| Formula | Space group | System | Theory | Remark | Result |
|---|---|---|---|---|---|
| monoclinic (P21/c) Hf0.5Zr0.5O2 with Ag on 6.25% of the cation sites and compensating vacancies on 4.69% of the O sites | - | stress-free, one quasi-random Hf15Zr15Ag2O61 cell | r2SCAN+rVV10 | - | average Bader charge per Ag atom 0.63 e; average Bader charge per Hf atom 2.71 e; average Bader charge per Zr atom 2.67 e; average Bader charge per O atom -1.34 e |
| pristine rutile SnO2(110) | - | F atom (in F5Mo; bonded to Mo; F-Mo 1.85 Å) of reacted MoF6 (split into F5Mo (on O and Sn) and F (on Sn)), surface coverage 0.78 nm⁻² | r2SCAN ΔSCF on r2SCAN+rVV10 geometries | its lab check passed, but had no case like this; other products may be lower; less sure, as electrons probably drifted into a level that the hole pulls down | binding energy Eb of the fluorine 1s level with respect to the vacuum level of the surface without adsorbates (calibrated to one measured line) 691.20 eV |
| amorphous InGaZnO_x (In/Ga/Zn molar ratio 1/2/1) | - | In atom (with a share of the trapped electrons; neighbours O at 2.16, 2.28 and 2.52 Å; nearest metal Ga at 3.02 Å; 2.48 Å from the defect) at interstitial H (charge -1; as a hydroxyl; nearest metals In at 2.5 Å, Zn at 2.6 Å, In at 2.7 Å, In at 2.7 Å and Zn at 2.8 Å) | HSE06 on r2SCAN geometries | such values missed their lab check, which had only other elements; a learned potential made the glass; it may ionize in a larger cell; metals trap two of the electrons, and in HSE06 such forms are almost never as stable as charge +1; includes a lasting rearrangement of the glass; the sign means little, as η is near 1 | ¹¹⁵In NMR quadrupolar coupling parameter C_Q -282 MHz; EFG asymmetry parameter η 0.95 |
| HfSiO4 | I41/amd | S migration by the vacancy mechanism, path: the lowest for long-range travel, on O's site, paired with a vacancy of O, charge +2 | DFT-PBEsol | not checked against measurements | migration energy 2.33 eV; pressure derivative of the migration barrier, dE_m/dP 3.9 Å³; ∂Em/∂ε_biax in the (001) plane, tensile strain positive -6 meV/%; min. dE_m/dε over orientations (uniaxial stress ∥ [100], tensile ε > 0) -143 meV/%; upper limit over orientations of the slope of hopping barrier versus tensile strain, uniaxial loading along [100] 137 meV/% |
| Sc in place of one Ti atom 1.0 Å below the Si-terminated C54-TiSi2(111) surface | - | axes a < b < c | BEEF-vdW on rescaled rev-vdW-DF2 geometries | the same calculation in rev-vdW-DF2 missed its lab check on pure metals; the clean surface is partly reconstructed | Sc_Ti defect formation energy with chemical potentials from solid Sc and solid Ti 0.12 eV; E_seg (vs. equivalent site 4.7 Å deep, negative when this site is preferred) -0.60 eV |
| non-crystalline ZrO2 | - | one triplet O2 molecule, at one cell's bottleneck, in a ring of 4 Zr and 4 O atoms, centred 1.43 Å from the nearest atom of the undisturbed glass, closest contact O to O 2.07 Å | r2SCAN on r2SCAN+rVV10 geometries | not checked against measurements; a learned potential made the glass; the search can miss sites where the gas takes an electron or reacts; for the intact gas, which may also react with the glass; the gas is partly an ion, which semilocal DFT favours; some of the gas's spin passes to the glass; a lower path may be missing | gas permeation barrier, taken as the maximum insertion energy along the easiest path through the glass with respect to the free gas 4.04 eV; bottleneck energy of the easiest diffusion path through the glass, relative to the most stable site 3.01 eV |
| Cl on O's site in amorphous In-Zn oxide (In:Zn = 1:1) | - | at an O site originally bonded to In at 2.08 Å, In at 2.12 Å, In at 2.15 Å | HSE06 (relaxed in HSE06) | a learned potential made the glass; not checked against measurements; one site in one model; one of its charges may have a lower form; may include the glass's own relaxation; includes a lasting rearrangement of the glass | (+1/-1) transition level below the conduction band -0.66 eV |
| tetragonal AsNb | I4_1md | freestanding 0.69 nm (100) film, slab of 4 atomic layers, ordered O adlayer (2.4 atoms/nm²) on the top surface, 300 K, transport along [010] | PBEsol + non-self-consistent spin-orbit coupling on rescaled r2SCAN geometries | not checked against measurements; a slightly lower magnetic state may exist | width-normalized ballistic conductance at ΔEF = -0.2 eV 3.63 G₀/nm; width-normalized ballistic conductance at ΔEF = -0.1 eV 3.25 G₀/nm; width-normalized ballistic conductance at ΔEF = +0.1 eV 1.93 G₀/nm; width-normalized ballistic conductance at ΔEF = +0.2 eV 2.67 G₀/nm |